Simulation summary

tetragonal Sb2Ga2O4SeS [I4mm, #107]
functional: vdW-DF2
remark: doubtful: it includes the strain energy of another functional's geometry
mixing energy relative to SbGaO2S and SbGaO2Se in the P4mm structure: 3.846 meV per atom